Computed values

[LAK on r²SCAN geometries] amorphous phase of In-Ga-Zn-O with 5:1:3 cation stoichiometry, O atom (bonded to 1 In and 3 Zn; 3.28 Å from the defect) at an O vacancy (charge +2; the missing O was bonded to 2 In and 2 Zn; nearest metals In at 2.1 Å, Zn at 2.2 Å, In at 2.6 Å, Zn at 2.8 Å and In at 3.4 Å) (remark: such values missed their lab check; a learned potential made the glass): C_Q(¹⁷O) = 2.12 MHz
[r²SCAN+rVV10//rev-vdW-DF2] O3* → O2* + O* on Ru(0001) precovered with 2.9 PF3/nm², 1.02 nm² of surface per periodic cell (remark: the same calculation in rev-vdW-DF2 missed its lab check on clean surfaces' barriers; an adsorbed state may be short-lived; no saddle was found on the path): energy at the proposed path's maximum minus that of the non-interacting adsorbed products = 7.00 eV
[optB88-vdW//rev-vdW-DF2] reaction Al(CH3CH(CH2)CH3)(iPr-amd)* → Al(iPr-amd)* + CH3CH(CH2)CH3* on Al/Cu-terminated θ-CuAl2(101), iPr-amd: N,N'-diisopropylacetamidinate (remark: the same calculation in rev-vdW-DF2 missed its lab check): Ea from the adsorbed reactant = 0.73 eV
[optB88-vdW on rev-vdW-DF2 geometries] pristine Cu(100), ordered monolayer of the sulfonic acid C6H6O3S (R-SO3H → RSO3* + ½ H2, R = phenyl), molecules packed at 3.94 per nm², 2 to a cell (remark: not checked against measurements): reaction energy per molecule relative to the uncoated surface and gas-phase molecules (negative = favorable) = -1.91 eV
[HSE06 ΔSCF on r²SCAN+rVV10 geometries] surface-hydroxylated (0001) α-Al2O3 (areal density of bridging OH = 15.3 nm⁻²), Al atom (bonded to 3 O and Al of the surface) of the adsorbed product of the step O-H* + (O)2AlEt* → (O)3Al* + C2H6 (earlier: AlEt3 monomer binds at O-H and loses Et as C2H6, then the grafted group loses Et as C2H6 to another O-H), surface concentration Γ = 0.73 nm⁻² (remark: its lab check passed, but had no case like this; the product may have lower forms): Al 2p3/2 core-level shift with respect to the substrate line = -0.05 eV
[r²SCAN ΔSCF on r²SCAN+rVV10 geometries] clean GaN(10-10) slab, N atom (bonded to 2 C and Sn; one of 2 alike) of intact adsorbed Sn(NMe2)4, surface concentration Γ = 1.01 nm⁻² (remark: its lab check passed, but had no case like this): N 1s core-level binding energy (CLBE, from the surface's pre-adsorption vacuum level, aligned to one measured peak) = 403.02 eV, N 1s core-level shift with respect to the substrate line = 1.23 eV, N 1s initial-state shift vs. the substrate line = 0.18 eV, N 1s final-state shift vs. the substrate line = 1.05 eV
[DD-r²SCAN] β-Si3N4 (P63/m), Si on N's site next to interstitial H, on the N site with 3 Si neighbours at a mean 1.74 Å, net spin 1 μB at charge +1 and 0 μB at charge 0 (remark: one charge is never the lowest (negative U)): mass-weighted lattice relaxation ΔQ between the +1 and 0 charge states = 2.66 amu^½ Å, largest atomic displacement between the +1 and 0 charge states = 0.37 Å
[r2SCAN] Ta at the coincidence interface of Cu(001) with TiN(001), one solute atom per 0.83 nm², matched at 13:9 surface cells, rotated by 33.7°, TiN strained by 1.5% and 1.5% (remark: not checked against measurements; an idealized interface, with no sites tried inside the TiN): impurity segregation energy from substitutional solution in bulk copper, energetically most favourable site (negative if bound) = -1.45 eV
[r2SCAN] magnesium oxide, N_O center, spin state with total moment 1 μB for defect charge +2 and 2 μB for defect charge +1 (remark: one charge is never the lowest (negative U); one charge would lose its carrier to a band): mass-weighted lattice relaxation ΔQ between the +2 and +1 charge states = 4.75 amu^½ Å, largest atomic displacement between the +2 and +1 charge states = 0.76 Å
[LAK on r²SCAN geometries] amorphous In-Ga oxide (In:Ga = 2:1), O atom (bonded to 1 In and 2 Ga; to 2 In and 2 Ga without the defect; 2.68 Å from the defect) at an O vacancy holding one H (charge +1; as H on metal; the missing O was bonded to 2 In and 2 Ga; nearest metals Ga at 1.8 Å, In at 2.2 Å, Ga at 2.3 Å, In at 2.4 Å and Ga at 3.4 Å) (remark: such values missed their lab check; a learned potential made the glass; the structure isn't a minimum in HSE06): C_Q(¹⁷O) = 4.62 MHz
[BEEF-vdW on rev-vdW-DF2 geometries] unmodified NiAl (110) surface, ordered monolayer of the thiol C11H24S (R-SH → RS* + ½ H2, R = undecyl), molecules packed at 3.46 per nm², 2 to a cell (remark: not checked against measurements): reaction energy per molecule relative to the uncoated surface and gas-phase molecules (negative = favorable) = -1.63 eV, surface work function prior to functionalisation = 4.89 eV
[RPBE at r²SCAN's lattice] C (Fd-3m), interstitial C, charge -1, D2 but nearly D2d symmetry: minimum C-C bond distance at the defect site = 1.298 Å
[r²SCAN-D4//ωB97X-D3(BJ)] gas-phase dissociative ionization e⁻ + Cu(Me-amd)2 → Cu(Me-amd)⁺ + Me-amd + 2 e⁻, Me-amd: N,N'-dimethylacetamidinato (remark: not checked against measurements): minimum energy thermochemically required for the reaction at 0 K = 9.72 eV
[r²SCAN+rVV10] free-standing GeO2 in the rutile structure (P42/mnm, (110) slab, thickness = 6 cation layers), 2×1 cell, bare, 2 Y and 1 V_O per 36 Å² cell with Y substituted for Ge, dopants in the middle layers (remark: not checked against measurements): avg. effective CN of Y = 6.8, average nearest-neighbor bond length of Y = 2.323 Å, ⟨q_Bader⟩ of Y = 2.30 e, minimum Y–Y separation = 4.47 Å, d_min(Y–V_O) = 1.32 Å, bond-vector change averaged over bonds far from the dopants = 0.06 Å
[LC-ωPBE-D3(BJ)/SMD//B3LYP-D4] the aqueous oxidation of the Si-H bond of SiH(OH)2-H by H2O2, 3 further explicit waters, etchant at 1 mol/L, one-step oxidation (remark: this method missed its lab check): G(reactant complex) − G(separated reactants) at 25 °C = 25.3 kJ/mol, Gibbs energy at 25 °C of the activated complex (forming Si···O and H···O, breaking Si···H and O···O) minus that of the isolated reactants = 131.8 kJ/mol, ΔG of the product complex vs. separated reactants (25 °C) = -437.6 kJ/mol
[LDA] polar orthorhombic (Pca21) Hf0.5Zr0.5O2 with Y on 12.5% of the cation sites and F on 6.25% of the anion sites, stress-free, one quasi-random Hf14Zr14Y4O60F4 cell, single domain, axis 1 the long one and 3 along the polarization as counted from fluorite (remark: not checked against measurements): piezoelectric tensor component e33 = -1.41 C/m², piezoelectric tensor component e31 = -0.98 C/m², piezoelectric tensor component e32 = -1.28 C/m², piezoelectric tensor component e15 = -0.11 C/m², piezoelectric tensor component e24 = 0.69 C/m²
[harmonic transition-state theory on optB88-vdW//rev-vdW-DF2] the reaction Rh(acac)(cod)* → Rh(acac)* + cod* on Rh(211) precovered with 7.3 CO per nm², 1.78 nm² cell, acac: acetylacetonate, cod: 1,5-cyclooctadiene (remark: the same calculation in rev-vdW-DF2 missed its lab check on clean surfaces' barriers; DFT didn't follow the whole path; may be too fast, as any rise to the separated fragments isn't counted): log10(kf/s⁻¹) at 200 °C = -16.8, log10(kf/s⁻¹) at 300 °C = -11.6, log10(kf/s⁻¹) at 400 °C = -7.9, log10 γ (reaction probability per gas-phase collision with the surface, no blocking by the layer, 300 °C) = -12.3
[optB88-vdW//rev-vdW-DF2] the reaction Mo(NH)(PF3)4* → Mo(NH)(PF3)3* + PF3* on Mo/N-terminated β-Mo2N(001) (remark: the same calculation in rev-vdW-DF2 missed its lab check; a bond is so stretched that an adsorbate may be little more than its pieces; further bonds break past the saddle): Ea from the adsorbed reactant = 0.01 eV
[ωB97M-V//ωB97X-D3(BJ)] gas-phase dissociative ionization e⁻ + IrCp(NCMe) → Ir(NCMe) + Cp⁺ + 2 e⁻, NCMe: acetonitrile (remark: not checked against measurements): minimum energy thermochemically required for the reaction at 0 K = 12.99 eV
[B3LYP-D4/C-PCM] aqueous cleavage of the Si-Sb bond of SiH2(OH)-SbH2 (a cluster model of antimony-doped silicon) by HF with H3O⁺, 3 extra explicit H2O, [preassociated etchant] = 1 M, associative mechanism (remark: this method missed its lab check): free energy difference at 25 °C between the two points that fix the ωB97M-V barrier (upper minus lower) = 92.5 kJ/mol
[r²SCAN on r²SCAN+rVV10 geometries] 2H-WSe2 (P63/mmc) with Hf on 4.17% of the W sites (6.7×10²⁰ cm⁻³), bulk layered crystal, periodic array of neutral dopants, at the undoped r2SCAN+rVV10 lattice, no spin-orbit coupling (remark: the same calculation in HSE06 missed its lab check; the sampled k-points may miss some valleys): hole optical effective mass (undoped host, same hole concentration, jellium background) = 0.874 mₑ, unscreened plasmon energy of the undoped host at matched hole density in a homogeneous neutralizing background = 1.46 eV
[r2SCAN] single Rh impurity atom in a borosilicate glass of composition four B to 15 Si, for q = -1, averaged over cells with only the lowest-energy site of each counted (remark: the glass is a bond-switching model): Bader effective charge of Rh, positive for electron loss = -0.21 e, net magnetic moment (spin) = 0.0 μB
[HSE06 on r²SCAN geometries] amorphous In-Ga-Zn oxide (In:Ga:Zn = 2:1:2), O atom (bonded to 3 In and 1 Zn; 3.79 Å from the defect) at an O vacancy holding one H (charge +1; as H on metal; the missing O was bonded to 2 Ga and 1 Zn; nearest metals Ga at 1.7 Å, Zn at 2.1 Å, Ga at 2.8 Å, Zn at 2.9 Å and In at 3.4 Å) (remark: such values missed their lab check; a learned potential made the glass; includes a lasting rearrangement of the glass): C_Q(¹⁷O) = -2.47 MHz
[r2SCAN] zinc telluride, P_Te–H_i, charge 0, C3v symmetry, local vibrational mode: the 4th highest of 7 found about its light atoms (remark: the defect has a further local mode, which wasn't calculated): mode kinetic energy fraction on the defect P = 0.62, squared amplitude of the normalized mass-weighted eigenvector on a Zn atom 2.35 Å from the defect P, largest of 3 such values = 0.11, 2nd highest kinetic energy distribution (KED) fraction among the 3 zinc atoms 2.35 Å from the defect's phosphorus = 0.11, mode KE fraction on one Zn at 2.35 Å from defect P (3rd highest of 3 values) = 0.11, angle between ⟨111⟩ and the displacement of the defect P atom = 0 deg
[DD-r²SCAN + one-dimensional multiphonon theory with HSE06 coupling] alpha-quartz silica (P3_221), C_O–Vac_O, spin state with total moment 1 μB for defect charge -1 and 0 μB for defect charge -2 (remark: the repulsion is overstated; such values missed their lab check badly, and real capture can be far faster): direct NMP electron capture cross section, 300 K, charge state -1 = 3e-19 cm²
[HSE06 on r²SCAN geometries] In-Ga-O in the amorphous phase (In:Ga at. ratio 1:5), O atom (bonded to 1 In and 2 Ga; 3.27 Å from the defect) at an O vacancy holding one H (charge -1; as H on metal; the missing O was bonded to 1 In and 2 Ga; nearest metals In at 1.8 Å, Ga at 2.0 Å, Ga at 2.2 Å, Ga at 3.3 Å and Ga at 3.5 Å) (remark: such values missed their lab check; a learned potential made the glass; metals trap two of the electrons, and in HSE06 such forms are almost never as stable as charge +1): C_Q(¹⁷O) = -2.90 MHz
[RPBE//rev-vdW-DF2] the reaction RuO* → Ru* + O* on Al/Ru-terminated RuAl(110): Ea from the adsorbed reactant = 0.54 eV
[rev-vdW-DF2] the reaction CHOH* → CH* + OH* on Al-terminated D023-ZrAl3(110): transition-state C–O bond length for the bond being broken = 1.88 Å, imaginary frequency of the transition state (magnitude, rigid slab) = 317 1/cm, net Bader charge of the adsorbate at the transition state = -1.72 e, change in forward activation energy on including zero-point energy = -0.04 eV
[HSE06] monoclinic HfO2 (P21/c), W on Hf's site next to interstitial O, charge -1, spin 1/2, about C1 symmetry, nucleus: O with 1 W at 1.96 Å and 3 Hf at 2.18 to 2.83 Å, 1.96 Å from the atom with the most spin: ¹⁷O isotropic hyperfine coupling constant = -1.12 MHz, uniaxial hyperfine constant b of the oxygen-17 nucleus (A∥ = a + 2b) = -6.17 MHz, e²qQ/h for ¹⁷O = -3.68 MHz, EFG asymmetry parameter η = 0.19, ∫(ρ↑ − ρ↓) dV over the atom's Voronoi cell = 0.031 electrons, spin-up minus spin-down p occupation in the atom's PAW sphere = 0.012 electrons
[rev-vdW-DF2] Mo((CH3)3CN)2Cl2 adsorbed on Mo(110) precovered with 5.7 CH3 per nm², 1.75 nm² of surface per periodic cell (remark: this method missed its lab check on clean surfaces; a ligand has nearly left the adsorbed molecule): E_ads (negative if bound) = -2.47 eV
[RPBE//r²SCAN+rVV10] β-ZrF4 (100) facet, reaction Zr* + 4 F* + 2 CF3COOH(g) → Zr vacancy + ZrF2(CF3COO)2(g) + 2 HF(g) at a top Zr atom (originally bonded to 6 F), simulation cell with a 1.54 nm² cross-section parallel to the surface (remark: r2SCAN+rVV10 missed its lab check on which materials etch): overall ΔE per removed atom = 1.56 eV
[r2SCAN] magnesium aluminate (Fd-3m), spinel, [110] tension, all other stress components relaxed: E_strain at tensile strain ε = 15% = 128.9 meV atom⁻¹